First-principles data

Compound; Symmetry; System; Functional; Result
LiCaAlF6 (lithium calcium hexafluoroaluminate); P312, trigonal; (11-20) face, 5.0 Å slab; GGA-PBEsol; "average nearest-neighbor distance ⟨d_NN⟩ 1.796 Å; film thickness t from the outermost nuclear positions 4.519 Å; minimum atomic pair distance r_min 1.735 Å"
NbSn2 intermetallic; Fddd, orthorhombic; (010) face, 9.9 Å slab; GGA-PBE; "average nearest-neighbor distance ⟨d_NN⟩ 2.824 Å; film thickness t from the outermost nuclear positions 8.500 Å; minimum atomic pair distance r_min 2.689 Å"
InGa5Se4S2; Cm; sheet, 2 layers; PBE+D3(BJ); "average nearest-neighbor distance ⟨d_NN⟩ 2.432 Å; thickness between the outermost atoms 13.04 Å; mean interlayer spacing ⟨d⟩ 7.968 Å"
Al2GeSiO7; Cm; (010) surface, 7.9 Å film; GGA-PBEsol; "average nearest-neighbor distance ⟨d_NN⟩ 1.722 Å; film thickness t from the outermost nuclear positions 6.900 Å; minimum atomic pair distance r_min 1.599 Å"
Ru2GeSi; P2_1, monoclinic; (100) face, 9.6 Å slab; GGA-PBE; "average nearest-neighbor distance ⟨d_NN⟩ 2.449 Å; film thickness t from the outermost nuclear positions 8.155 Å; minimum atomic pair distance r_min 2.392 Å"
Ti2C (dititanium carbide); Fd-3m, cubic; (001) face, 4.3 Å slab; GGA-PBEsol; "average nearest-neighbor distance ⟨d_NN⟩ 2.079 Å; film thickness t from the outermost nuclear positions 2.309 Å; minimum atomic pair distance r_min 2.070 Å"
CuPt-ordered InGaP2; R3m; (11-20) surface, 6.0 Å film; r2SCAN meta-GGA; "average nearest-neighbor distance ⟨d_NN⟩ 2.385 Å; film thickness t from the outermost nuclear positions 4.606 Å; minimum atomic pair distance r_min 2.317 Å"
tetragonal bismuthyl bromide; -; two-dimensional crystal, 3-layer; r²SCAN+D3(BJ); "average nearest-neighbor distance ⟨d_NN⟩ 2.607 Å; thickness between the outermost atoms 22.18 Å; mean interlayer spacing ⟨d⟩ 8.255 Å"
CrTiBr3Cl3; -; two-dimensional crystal; GGA-PBEsol; "average nearest-neighbor distance ⟨d_NN⟩ 2.384 Å; thickness between the outermost atoms 3.014 Å; unit cell dimension a 6.179 Å; b 6.188 Å; average nearest-neighbor distance around Cl (CN = 2) 2.364 Å; average nearest-neighbor distance around Br (CN = 2) 2.530 Å"
CaBi2; -; (001) film, about 9 Å thick, with Sr for the outermost Ca; GGA-PBEsol; "average nearest-neighbor distance ⟨d_NN⟩ 3.134 Å; thickness between the outermost atoms 7.271 Å; substituent–host NN distance in the slab 3.393 Å"
ruthenium nickel silicide RuNi2Si6; Immm, orthorhombic; (110) face, 12.7 Å slab; GGA-PBE; "average nearest-neighbor distance ⟨d_NN⟩ 2.331 Å; film thickness t from the outermost nuclear positions 10.74 Å; minimum atomic pair distance r_min 2.304 Å"
hafnium zirconium selenide HfZrSe4; R-3m, rhombohedral; (11-20) face, 10.0 Å slab; GGA-PBE; "average nearest-neighbor distance ⟨d_NN⟩ 2.634 Å; film thickness t from the outermost nuclear positions 9.985 Å; minimum atomic pair distance r_min 2.630 Å"
InBP2; R3m, rhombohedral; (11-20) face, 7.4 Å slab; GGA-PBE; "average nearest-neighbor distance ⟨d_NN⟩ 2.095 Å; film thickness t from the outermost nuclear positions 6.594 Å; minimum atomic pair distance r_min 1.922 Å"
magnesium zinc oxide Mg2ZnO3; Immm, orthorhombic; (010) face, 4.3 Å slab; GGA-PBE; "average nearest-neighbor distance ⟨d_NN⟩ 2.122 Å; film thickness t from the outermost nuclear positions 2.300 Å; minimum atomic pair distance r_min 2.111 Å"
theta-aluminium oxide; -; (001) face, 16.5 Å slab; GGA-PBE; "average nearest-neighbor distance ⟨d_NN⟩ 1.784 Å; film thickness t from the outermost nuclear positions 15.41 Å; minimum atomic pair distance r_min 1.715 Å"
Li3PS2Se2; Fmm2, orthorhombic; (110) face, 5.8 Å slab; GGA-PBE; "average nearest-neighbor distance ⟨d_NN⟩ 2.236 Å; film thickness t from the outermost nuclear positions 4.167 Å; minimum atomic pair distance r_min 2.030 Å"
anhydrite (anhydrous calcium sulfate); -; (001) face, 10.5 Å slab; r2SCAN meta-GGA; "average nearest-neighbor distance ⟨d_NN⟩ 1.618 Å; film thickness t from the outermost nuclear positions 9.370 Å; minimum atomic pair distance r_min 1.462 Å"
TaNbAl6; C2/m; (010) surface, 3.8 Å film; GGA-PBEsol; "average nearest-neighbor distance ⟨d_NN⟩ 2.648 Å; film thickness t from the outermost nuclear positions 1.921 Å; minimum atomic pair distance r_min 2.618 Å"
GaN (gallium mononitride); -; (10-10) face, 11.0 Å slab; GGA-PBEsol; "average nearest-neighbor distance ⟨d_NN⟩ 1.892 Å; film thickness t from the outermost nuclear positions 9.171 Å; minimum atomic pair distance r_min 1.813 Å"
Al5P4As; I-4, tetragonal; (100) face, 13.2 Å slab; GGA-PBE; "average nearest-neighbor distance ⟨d_NN⟩ 2.369 Å; film thickness t from the outermost nuclear positions 12.37 Å; minimum atomic pair distance r_min 2.318 Å"
Nd2CuO4 (neodymium copper oxide); I4/mmm, tetragonal; (100) face, 3.9 Å slab; GGA-PBEsol; "average nearest-neighbor distance ⟨d_NN⟩ 2.075 Å; film thickness t from the outermost nuclear positions 2.042 Å; minimum atomic pair distance r_min 1.949 Å"
MnFe2Co intermetallic; P4mm, tetragonal; (110) face, 6.0 Å slab; GGA-PBE; "average nearest-neighbor distance ⟨d_NN⟩ 2.415 Å; film thickness t from the outermost nuclear positions 4.238 Å; minimum atomic pair distance r_min 2.373 Å"
Li2Ga intermetallic; Cmcm, orthorhombic; (010) face, 14.0 Å slab; GGA-PBEsol; "average nearest-neighbor distance ⟨d_NN⟩ 2.670 Å; film thickness t from the outermost nuclear positions 13.48 Å; minimum atomic pair distance r_min 2.588 Å"
Bi2Te3; R-3m; sheet, 3 layers; PBE+D3(BJ); "average nearest-neighbor distance ⟨d_NN⟩ 3.099 Å; thickness between the outermost atoms 27.82 Å; mean interlayer spacing ⟨d⟩ 10.14 Å"
HfTiO4 (hafnium titanate); P-42_1m, tetragonal; (100) face, 9.5 Å slab; GGA-PBE; "average nearest-neighbor distance ⟨d_NN⟩ 1.899 Å; film thickness t from the outermost nuclear positions 9.214 Å; minimum atomic pair distance r_min 1.813 Å"
orthorhombic platinum monosilicide; -; (010) face, 7.2 Å slab; DFT-LDA; "average nearest-neighbor distance ⟨d_NN⟩ 2.364 Å; film thickness t from the outermost nuclear positions 5.374 Å; minimum atomic pair distance r_min 2.337 Å"
TiMnGa2 intermetallic; Pmmm, orthorhombic; (110) face, 6.6 Å slab; GGA-PBEsol; "average nearest-neighbor distance ⟨d_NN⟩ 2.617 Å; film thickness t from the outermost nuclear positions 4.717 Å; minimum atomic pair distance r_min 2.557 Å"
PrAu2Al2 intermetallic; P4/nmm, tetragonal; (100) face, 4.4 Å slab; GGA-PBEsol; "average nearest-neighbor distance ⟨d_NN⟩ 2.615 Å; film thickness t from the outermost nuclear positions 2.902 Å; minimum atomic pair distance r_min 2.502 Å"
Zr3Ga2 intermetallic; P4/mbm, tetragonal; (100) face, 11.0 Å slab; GGA-PBE; "average nearest-neighbor distance ⟨d_NN⟩ 2.745 Å; film thickness t from the outermost nuclear positions 9.594 Å; minimum atomic pair distance r_min 2.612 Å"
wurtzite CdSe; P63mc; (10-10) surface, 7.4 Å film; GGA-PBEsol; "average nearest-neighbor distance ⟨d_NN⟩ 2.572 Å; film thickness t from the outermost nuclear positions 5.546 Å; minimum atomic pair distance r_min 2.532 Å"
m-hafnium dioxide; -; (010) face, 10.3 Å slab; GGA-PBEsol; "average nearest-neighbor distance ⟨d_NN⟩ 2.031 Å; film thickness t from the outermost nuclear positions 9.360 Å; minimum atomic pair distance r_min 1.918 Å"
Pt2CuAl6 intermetallic; P-3m1, trigonal; (10-10) face, 14.3 Å slab; GGA-PBE; "average nearest-neighbor distance ⟨d_NN⟩ 2.510 Å; film thickness t from the outermost nuclear positions 13.10 Å; minimum atomic pair distance r_min 2.432 Å"